Computed values

According to MS-PBEl, a (0001)-oriented Sn4AuPd2 surface [R-3m, no. 166] (thickness t = 9.2 Å) has an electron work function of 4.0 eV.